Computed values

compound & symmetry & theory & computed band gap [eV] & experiment \\
\hline
CaGaBr3 & R-3 & HSE & 4.1 & - \\
B4 magnesium selenide & - & HSE & 3.7 & MgSe (zinc blende, F-43m): band gap 4.05 eV (300 K) \\